Computed values

Compound & Space group & Theory & Electronic permittivity in r2SCAN \\
\hline
SbAsClF₇ & P1̄ & r2SCAN, on the structure from r2SCAN+D4 & 2.28 \\